Calculated properties

According to PBEsol+SOC, CuScBiCrO6 (No. 8) has a magnetic moment per atom of 0.24 μB per atom.